DFT (PBEsol) predicts that the band of the umbrella of CH3 bonded to C (one mode per cell) at the reacting site before the step O-Hf(NEtMe)(OH)2* + H2O → O-Hf(OH)3* + HNEtMe (earlier: Hf(NEtMe)4 binds at O-H and loses NEtMe as HNEtMe, then H2O replaces the grafted group's NEtMe with OH, releasing HNEtMe (twice)) on low-cristobalite SiO2(101) (single-silanol coverage: 4.9 nm⁻²) (1.6 nm² cell) (remark: not checked against measurements; rough, from few k-points) has an integrated IR absorption intensity per cell, summed over both in-plane polarisations of 21 km/mol.